Simulation summary

When AlNi₃Pt₄ (space group I4/mmm) is calculated with r²SCAN (remark: doubtful: the cell and its end members may not have kept one structure), the alloy formation enthalpy from the P4/mmm parent compounds NiPt and AlPt is -69.52 meV per atom.
We ran PET-OMat-S (machine-learned potential) on AlNiPt2 (space group P4/mmm) (remark: doubtful: the cell and its end members may not have kept one structure) and found that its alloy formation enthalpy from the P4/mmm parent compounds NiPt and AlPt is -158.9 meV per atom.
We ran PBEsol on Al₃NiPt₄ (space group I4/mmm) (remark: doubtful: the cell and its end members may not have kept one structure) and found that its alloy formation enthalpy from the P4/mmm parent compounds NiPt and AlPt is -111.5 meV per atom.